DFT results

r2SCAN+rVV10 predicts that SnAg$_{4}$Te$_{5}$ (No. 87) has a ΔE$_{f}$ of -0.08 eV per atom.
DFT-r2SCAN predicts that Sc2NbPd9 (P4/mmm) has a mean ε2 over 800–2500 nm (interband only, no Drude term) of 17.
r2SCAN shifted to the HSE06 gap gives Cr$_{2}$SeS$_{2}$ (No. 71) a calculated onset energy in excess of the band gap E$_{g}$ of 0.19 eV, a photon energy hν at the 10 per micron onset of direct absorption of 1.63 eV and an ideal solar conversion efficiency of a 0.5 micron thick PV cell without phonon-assisted absorption of 26.9 %.
DFT-r2SCAN gives Mg3RhGa3 (C2/m) a Rh 4d orbital occupancy per atom of 8.7, a band center ε_4d − E$_{F}$ of occupied Rh states of -2.55 eV, a Ga 4s orbital occupancy per atom of 1.4, a band center ε_4s − E$_{F}$ of occupied Ga states of -6.44 eV, a Ga 4p orbital occupancy per atom of 2.7 and a band center ε_4p − E$_{F}$ of occupied Ga states of -2.97 eV.